Computed values

Compound, Space group, Theory, Result
K2ThSi3O9, P63/m, r²SCAN, "per-atom electron population of the occupied K(3p) states 6.0; potassium 3p band centre (filled states only, valence band top at zero) -11.61 eV; per-atom electron population of the occupied Th(6d) states 1.4; thorium 6d band centre (filled states only, valence band top at zero) -2.76 eV; per-atom electron population of the occupied Th(5f) states 0.6; thorium 5f band centre (filled states only, valence band top at zero) -1.60 eV"
CoPt6Ga intermetallic, P4/mmm, r²SCAN, per-atom electron population of the occupied Co(3d) states 7.5; band center ε_3d − EF of occupied Co states -3.10 eV; per-atom electron population of the occupied Pt(5d) states 8.9; band center ε_5d − EF of occupied Pt states -3.56 eV; per-atom electron population of the occupied Ga(4s) states 1.3; band center ε_4s − EF of occupied Ga states -7.05 eV
Rb3Ba2RhO6 (rubidium barium rhodium oxide), C2/m, r²SCAN, "per-atom electron population of the occupied O(2p) states 5.1; oxygen 2p band centre (filled states only, valence band top at zero) -2.32 eV"
Cr2Ru3Rh4 intermetallic, P-1, r²SCAN, per-atom electron population of the occupied Cr(3d) states 4.9; band center ε_3d − EF of occupied Cr states -2.23 eV; per-atom electron population of the occupied Ru(4d) states 7.2; band center ε_4d − EF of occupied Ru states -3.06 eV; per-atom electron population of the occupied Rh(4d) states 8.2; band center ε_4d − EF of occupied Rh states -3.33 eV
Hf3V8Sn intermetallic, P3m1, r²SCAN, per-atom electron population of the occupied Sn(5p) states 3.2; band center ε_5p − EF of occupied Sn states -3.53 eV
Zr2FeZn, P4/mmm, r²SCAN, per-atom electron population of the occupied Zr(4d) states 3.3; band center ε_4d − EF of occupied Zr states -1.87 eV; per-atom electron population of the occupied Fe(3d) states 6.8; band center ε_3d − EF of occupied Fe states -1.79 eV; per-atom electron population of the occupied Zn(3d) states 9.9; band center ε_3d − EF of occupied Zn states -7.33 eV
Ta2NiTe7, C2/m, r2SCAN+rVV10, per-atom electron population of the occupied Ni(3d) states 8.8; band center ε_3d − EF of occupied Ni states -2.49 eV; per-atom electron population of the occupied Ta(5d) states 4.1; band center ε_5d − EF of occupied Ta states -3.02 eV; per-atom electron population of the occupied Te(5s) states 1.8; band center ε_5s − EF of occupied Te states -11.66 eV
Hf3Ir7Si4 (hafnium iridium silicide), C2/m, r²SCAN, per-atom electron population of the occupied Hf(5d) states 3.0; band center ε_5d − EF of occupied Hf states -3.34 eV; per-atom electron population of the occupied Ir(5d) states 8.0; band center ε_5d − EF of occupied Ir states -3.72 eV; per-atom electron population of the occupied Si(3p) states 2.9; band center ε_3p − EF of occupied Si states -4.97 eV
MnNiPd14 intermetallic, P4/mmm, r²SCAN, per-atom electron population of the occupied Mn(3d) states 5.4; band center ε_3d − EF of occupied Mn states -2.78 eV; per-atom electron population of the occupied Ni(3d) states 8.7; band center ε_3d − EF of occupied Ni states -2.06 eV; per-atom electron population of the occupied Pd(4d) states 9.3; band center ε_4d − EF of occupied Pd states -2.64 eV
CaLa4Cu6S10 (calcium lanthanum copper sulfide), P-1, r²SCAN, "per-atom electron population of the occupied La(5d) states 1.8; per-atom electron population of the occupied La(4f) states 0.2; lanthanum 4f band centre (filled states only, valence band top at zero) -1.96 eV; per-atom electron population of the occupied Cu(3d) states 9.7; copper 3d band centre (filled states only, valence band top at zero) -2.05 eV; per-atom electron population of the occupied S(3p) states 4.9"
Ti5Rh6Sn intermetallic, Immm, r²SCAN, per-atom electron population of the occupied Ti(3d) states 2.7; band center ε_3d − EF of occupied Ti states -2.34 eV; per-atom electron population of the occupied Rh(4d) states 8.3; band center ε_4d − EF of occupied Rh states -3.17 eV; per-atom electron population of the occupied Sn(5s) states 1.3; band center ε_5s − EF of occupied Sn states -8.76 eV
C5H9O4PS, Pna21, r2SCAN+rVV10, "per-atom electron population of the occupied O(2p) states 4.7; oxygen 2p band centre (filled states only, valence band top at zero) -3.97 eV; per-atom electron population of the occupied S(3p) states 4.6; sulfur 3p band centre (filled states only, valence band top at zero) -0.90 eV"